DFT results

- hexagonal Rh₃Ir₃GeAs₃ in No. 187: DFT (r2SCAN) crystallographic density D_x 11.86 g cm⁻³, E_coh 5.30 eV/atom, Fermi-level density of states 0.475 per eV per atom